Compound; Symmetry; Method; Absorption of a small sphere in water (400 to 700 nm) [μm²/μm³]; Absorption of a small sphere in water (700 to 1350 nm) [μm²/μm³]
Hf2TaAl; P4/mmm; r2SCAN; 13; 4.3
LaNi2P2; P4/nmm; r2SCAN; 16; 7.3
La3Ru3Ga; Cmcm; r2SCAN; 12; 4.0
Sc2AgSn; P4/mmm; r2SCAN; 17; 8.2
Na3AgIn2; Fd-3m; r2SCAN; 23; 4.9
Y3In; Pm-3m; r2SCAN; 26; 4.3
MnRhO4; Cmmm; r2SCAN+U; 11; 3.2
Ba2Ag4Ga3Ge; P-4m2; r2SCAN; 28; 4.6